In2Ga3P4As in Cm
functional: hybrid DFT (HSE06)
theoretical Eg: 1.7 eV

Tl₂TeO₄ in #139
functional: LMBJ
average electron effective mass: 1.08 m_e

Sc₂NaAsO₆ in #146
functional: DFT (PBEsol)
formation energy from the elements: -2.6 eV atom⁻¹

VZrHfTe₆ in #146
functional: r2SCAN+D3(BJ)
N(E) within ~0.2 eV of EF: 0.449 states/eV per atom
spin polarization P close to the Fermi level: 59.20 %
highest spin moment of any atom: 1.954 Bohr magnetons

PbCuF4 in C2/m
functional: DD-r2SCANH
theoretical Eg: 5.9 eV

C₁₂H₁₂Br₂Cl₂CuN₂ in #2
functional: r2SCAN+D3(BJ)
formation energy from the elements: -0.2 eV atom⁻¹

Cd₃Pt₄Mn in #47
functional: MACE-MPA-0 (machine-learned potential)
min. optical phonon freq. at Γ (imag. as negative): 58.75 cm-1

Al₆VTa in #65, -2% (010) biaxial strain
functional: DFT (PBEsol)
N(E) within ~0.4 eV of EF: 0.237 states/eV per atom
energy relative to the unstrained structure: 13.59 meV atom⁻¹
average in-plane stress (tensile positive): -7.461 GPa